With r2SCAN, we obtain for cubic B6 Fe22 Sc1 (space group Fm3̄m) a net spin moment of 1.84 μ_B/atom.
Calculations on trigonal Ba3 Mn1 O9 Sn2 (space group P3̄m1) with r2SCAN+U yield a Bader volume averaged over Ba sites of 20.8 Å3, a Bader volume averaged over Mn sites of 6.9 Å3, a Bader volume averaged over Sn sites of 9.5 Å3 and a Bader volume averaged over O sites of 12.4 Å3.